{"formula": "GaNbSi22O48", "sg": "P1", "xc": "r2SCAN+rVV10", "STH level depth [eV]": 2.50, "energy gain upon hole self-trapping [eV]": 1.16}
{"formula": "NaAgAl2F8", "sg": "Amm2, orthorhombic", "xc": "HSE06", "ΔEf [eV per atom]": -3.2}
{"formula": "rhombohedral CuFeO2", "xc": "r2SCAN", "ρ_calc [g/cm³]": 5.55, "energy relative to competing phases [meV per atom]": 32, "energy of cohesion [eV per atom]": 4.78, "measured": "density 5.41 g/cm³ (delafossite, natural mineral)"}
{"formula": "CsPt5SbTe2", "sg": "Cmmm, orthorhombic", "xc": "r2SCAN", "theoretical band gap [eV]": 0.0}
{"formula": "Fe2Cr4O15", "sg": "C2, monoclinic", "case": "(101)-oriented surface", "xc": "r2SCAN+U+rVV10", "surface formation energy [J/m2]": 0.3}
{"formula": "Cs4NbAlAs4", "sg": "I222, orthorhombic", "xc": "HSE06", "theoretical direct gap Eg^dir [eV]": 1.19, "theoretical band gap including spin-orbit coupling [eV]": 1.09}
{"formula": "MgGaBO4", "sg": "Imma, orthorhombic", "case": "(013)-oriented surface", "xc": "r2SCAN", "remark": "may be polar", "surface formation energy [J/m2]": 0.6}
{"formula": "Ni2GaSi3", "sg": "P-4m2, tetragonal", "case": "(112)-oriented surface, no spin", "xc": "r2SCAN", "work function [eV]": 4.9}